First-principles data

Calculations on a slab model of the (001) surface of PbBi (≈13-Å-thick layer) with DFT-PBE yield an electron work function of 3.72 eV.

With DFT-r2SCAN, we obtain for the (101) surface of CuAl2-type CrSb2 (I4/mcm) (8.5 Å film) (remark: doubtful) an electron work function of 4.40 eV.

Calculations on a slab model of the (001) surface of TaB (~8 Å thick, outermost Ta replaced by Nb) with RPBE yield an electron work function of 3.31 eV.

Measurements on Ag (Fm-3m) find a work function of 4.64 eV. With LDA+SOC, we obtain for the (0001) surface of 2H-Ag (d<sub>slab</sub> = 9.6 Å) an electron work function of 4.88 eV.

Calculations on the (001) surface of rocksalt NiH (d<sub>slab</sub> = 7.3 Å) with DFT (LDA) yield an electron work function of 5.24 eV.

Calculations on the (010) surface of MgFeF<sub>4</sub> (Cmmm, No. 65) (d<sub>slab</sub> = 6.8 Å) with DFT-PBEsol yield an electron work function of 4.57 eV.

With optB86b-vdW, we obtain for the (010) surface of ordered Mo<sub>0.5</sub>W<sub>0.5</sub>Si<sub>2</sub> (Cmmm, No. 65) (d<sub>slab</sub> = 11.7 Å) an electron work function of 4.62 eV.

Calculations on a nanosheet of In<sub>2</sub>GaSeS<sub>3</sub> (P3m1, No. 156) (number of layers: 1) with rev-vdW-DF2 (remark: doubtful) yield an electron work function of 4.22 eV.

With DFT-PBEsol, we obtain for a nanosheet of TiSn<sub>2</sub>Se<sub>6</sub> an electron work function of 5.70 eV.

Calculations on a nanosheet of HfSnS<sub>3</sub>Se with rev-vdW-DF2 (remark: doubtful) yield an electron work function of 6.42 eV.

Calculations on the (010) surface of HfZrTiN3 (Imm2) (4.5 Å film) with DFT-PBE yield an electron work function of 2.63 eV.

With DFT-PBEsol, we obtain for the (110) surface of NiAg (Pm-3m, No. 221) (d<sub>slab</sub> = 4.2 Å) an electron work function of 4.77 eV.

Calculations on the (010) surface of PdNiGe<sub>2</sub> (P2<sub>1</sub>/m, No. 11) (d<sub>slab</sub> = 5.2 Å) with DFT-PBEsol yield an electron work function of 4.51 eV.

Calculations on the (11-20) surface of ordered Ge<sub>0.5</sub>Si<sub>0.5</sub>C (R3m, No. 160) (d<sub>slab</sub> = 9.5 Å) with DFT-PBEsol yield an electron work function of 4.72 eV.

Experimentally, Hf (P63/mmc) has a work function of 3.53 eV (thermal work function, thermionic). Calculations on the (10-10) surface of hcp Hf (P6<sub>3</sub>/mmc, No. 194) (d<sub>slab</sub> = 16.6 Å) with DFT-PBE yield an electron work function of 3.90 eV.

Experiment gives VC (Fm-3m) a work function of 3.85 eV (298 K). With DFT-PBEsol, we obtain for the (001) surface of B1 VC (d<sub>slab</sub> = 12.5 Å) an electron work function of 4.35 eV.